| Formula | Symmetry | System | Method | Reciprocal of the direction-averaged inverse hole effective mass [m_0] | Strain energy Es [meV atom⁻¹] | Average in-plane stress (tensile positive) [GPa] |
|---|---|---|---|---|---|---|
| Hf₂GeSiO₈ | No. 115 | +0.5% biaxial strain in the (001) plane | GGA-PBEsol | 3.068 | 0.448 | 1.467 |